Formula; Symmetry; expt.; Method; K_0 [GPa]
(B₂P₃H₁₂)(BF₄); P1, triclinic; -; r2SCAN+rVV10; 11
Fe₅SiB₂; I4/mcm, tetragonal; -; r2SCAN; 205
rubidium chloride; P6₃/mmc, hexagonal; RbCl (Fm-3m): bulk modulus 15.58 GPa (298 K, isothermal); r2SCAN; 16
lithium indium oxide; Pna2₁, orthorhombic; -; r2SCAN; 74